DFT results

[HSE06] ScTi2Zn6 [P6/mmm], (10-10) surface, 19.1 Å film (remark: doubtful: it includes the strain energy of another functional's geometry): surface formation energy = 1.68 J m-2
[PBEsol] CaTaIr(101) [P4/nmm], 11.2 Å thick: surface formation energy = 1.68 J m-2